Calculated properties

r²SCAN run on LaAl3Ge2 (P63/mmc), Cd substituting for Al (7-fold site), 1 in 18 finished: unit-cell parameter a = 4.570 Å, unit cell dimension c = 13.43 Å, average distance from the dopant site to its 7 nearest neighbors = 2.863 Å, atomic volume change ΔΩ/Ω_0 = 0.826 %
HSE06+D3(BJ) run on Al3NiTe4Br4 (P1) finished: largest atomic spin magnetic moment = 1.232 μ_B